{"formula": "YGaI", "sg": "P-3m1", "xc": "r²SCAN+rVV10", "sliding energy barrier [meV/Å^2]": 1.23, "interlayer slip barrier (harder-to-shear interface if there are two) [meV/Å^2]": 1.23}